monoclinic HfO2 in P21/c, La on Hf's site next to interstitial Cu, charge +1, spin 1/2, about C1 symmetry, nucleus: Cu with 4 O at 1.91 to 1.92 Å and 2 Hf at 2.56 Å, part of the defect and with the most spin
functional: DD-PBE0 on HSE06 geometries
remark: transition-metal guests' couplings missed their lab check; the orbital term is left out, and may be large
⁶³Cu anisotropic hyperfine constant b (A∥ = a + 2b): -249 MHz